First-principles data

Within PW91, Au4SSe (space group Amm2) (remark: doubtful: the gap is so narrow that the bands may be inverted) is found to have a mean electron mass of 0.11 electron masses.

α-MgH₂ (at 16 GPa) was studied in PW91, where its mean electron mass equals 0.62 electron masses.

Within DFT-PBEsol, InAlPAs (space group R3m) (-0.5% biaxial strain in the (0001) plane) is found to have a mean electron mass of 0.08 electron masses.

Sc₂InN₃ (space group P3̄m1) (+2% biaxial strain in the (10-10) plane) was studied in DFT-r2SCAN (remark: doubtful), where its mean electron mass equals 0.60 electron masses.

CdSn₃O₄ (space group P4mm) was studied in DFT (LDA), where its mean electron mass equals 0.93 electron masses.

ZnCdSeTe (space group Pmm2) (-2% uniaxial strain along [010]) was studied in PBE+D3(BJ), where its mean electron mass equals 0.07 electron masses.

Within DFT-PBE, CdMgSSe (space group P3m1) is found to have a mean electron mass of 0.15 electron masses.

MgCdZn2S4 (space group P3m1) (+1.5% biaxial strain in the (0001) plane, other dimensions held) was studied in mBJ, where its mean electron mass equals 0.29 electron masses.

Within rSCAN, HfTiO₄ (space group Pmmm) (-1.5% uniaxial strain along [010]) (remark: doubtful) is found to have a mean electron mass of 0.94 electron masses.

Within DFT-PBEsol, Ge₃Hf₃N₈ (space group Pm) is found to have a mean electron mass of 0.44 electron masses.

CaTiO3 (space group Pm-3m) (on the lattice of CaZrO3) was studied in MS2, where its mean electron mass equals 0.69 electron masses.

Mg₂CdZnSe₄ (space group P4mm) was studied in mBJ (remark: doubtful), where its mean electron mass equals 0.30 electron masses.

Within DFT-PBE, AgCu₂Al₃O₆ (space group C2/m) (-1.5% biaxial strain in the (001) plane) is found to have a mean electron mass of 0.63 electron masses.

Within DFT (LDA), HfCl₄ (space group P2/c) (remark: doubtful: the differences between the cells may be largely numerical noise or rounding) is found to have a mean electron mass of 2.55 electron masses.

Within DFT-PBEsol, Sc2GeSiO7 (space group Cm) (+1.6% biaxial strain in the (001) plane, other dimensions held) is found to have a mean electron mass of 2.19 electron masses.

Within DFT-PBE, InHgAsS₃ (space group Cc) (+1.5% biaxial strain in the (001) plane, other dimensions held) (remark: doubtful) is found to have a mean electron mass of 0.56 electron masses.

TiO2 (space group Fd-3m) (at 4.5 GPa) was studied in MS2, where its mean electron mass equals 0.95 electron masses. As measured, TiO2 (anatase, I41/amd) at ambient pressure has an electron mass of 1 m_e (smallest effective mass, slightly oxygen-deficient).

AuScO₂ (space group P6₃/mmc) (-1.5% biaxial strain in the (0001) plane) was studied in revPBE, where its mean electron mass equals 0.58 electron masses.

InGa₂Al₂N₅ (space group R3m) (-2.4% biaxial strain in the (11-20) plane) was studied in DFT-r2SCAN, where its mean electron mass equals 0.23 electron masses.

Within DFT-PBEsol, GeSiO₄ (space group P2₁/c) (+2% uniaxial strain along [001], other dimensions held) is found to have a mean electron mass of 0.32 electron masses.

Within GLLB-SC, SnGeSe2 (space group Pmc21) (-1% uniaxial strain along [100]) is found to have a mean electron mass of 0.28 electron masses.

Within DFT-r2SCAN, an ultrathin sheet of SnS₂ (+1.5% biaxial strain in its plane) is found to have a mean electron mass of 0.39 electron masses.

BaSrZr₂O₆ (space group Pmm2) was studied in DFT-r2SCAN, where its mean electron mass equals 0.60 electron masses.

Within DFT-r2SCAN, MgSc₂O₄ (space group I4/mmm) is found to have a mean electron mass of 0.83 electron masses.